At the r²SCAN level, an O atom (bonded to 1 Ga and 3 Zn; 2.67 Å from the defect) at an O vacancy holding one H (charge -1; as H on metal; the missing O was bonded to 1 In, 1 Ga and 1 Zn; nearest metals Ga at 1.8 Å, Zn at 2.1 Å, In at 2.6 Å, Zn at 2.7 Å and Zn at 3.3 Å) in InGaZnO4 in the amorphous phase (remark: not checked against measurements; a learned potential made the glass; it may ionize in a larger cell; metals trap two of the electrons, and in HSE06 such forms are almost never as stable as charge +1; includes a lasting rearrangement of the glass; without the cell's charged background, about 0.2 eV higher per unit of positive charge; with the core hole its sign may differ) shows an O 1s binding energy shift without final-state effects, relative to the O average in the defect-free film of 0.38 eV and a change in the atom's initial-state O 1s binding energy on introducing the defect of 0.21 eV.